First-principles data

Crystal & Symmetry & Functional & DOS within ~0.2 eV of E$_F$ [states/eV per atom] & Modulus of rigidity (Hill average) [GPa] & E$_{Hill}$ [GPa] & Intraband plasma frequency ω$_p$ (isotropic average) [eV] & Direction-averaged ρλ [10⁻¹⁶ Ω m²] & ν$_{VRH}$ \\
\hline
ordered Mg$_{0.25}$Cd$_{0.25}$Zn$_{0.5}$ & Cmmm & GGA-PBEsol & 0.345 & 16.56 & 45.53 & 9.576 & 7.349 & 0.375 \\